DFT results

compound; symmetry; system; theory; remark; result
VTi2ScO6; R3; R3 order with 88% unlike pairs; PET-OMat-S (machine-learned potential); -; "G_VRH 70.08 GPa; VRH Young's modulus 185.7 GPa; elastic stiffness coefficient c11 274.8 GPa; elastic stiffness coefficient c12 147.7 GPa; elastic stiffness coefficient c13 126.4 GPa; elastic stiffness coefficient c33 243.6 GPa"
Al2PtCa; Cmcm; -; r²SCAN; -; D(E) averaged from about 0.2 eV below to about 0.2 eV above E_F 0.379 states/eV per atom
WPS5; C2/c; -; MS-PBEl; doubtful: it includes the strain energy of another functional's geometry; enthalpy of formation -0.09 eV/atom
In2B4PSb5; P3m1; +1.5% biaxial strain in the (0001) plane; LDA; -; D(E) averaged from about 0.4 eV below to about 0.4 eV above E_F 0.346 states/eV per atom
SnSiN2; P-6m2; -; LDA (VWN); -; calculated bandgap 0.00 eV
GaIr2Mn2Ti2Si; C222; spins up-up-down; PBEsol; -; "a-axis lattice constant 5.901 Å; cell length b 5.905 Å; c-axis lattice parameter 5.917 Å; crystal density 11.08 g/cm3; average distance from each atom to its closest neighbor 2.548 Å"
FeGe2C6P6; P-3; on the lattice of FePb2C6P6; rVV10; -; bulk modulus B_0 8 GPa
Nb6Ti7Li2O30; P3; -3% uniaxial strain along [1-100]; PBEsol; doubtful: the cell isn't fully relaxed; effective mass of electrons 2.47 mₑ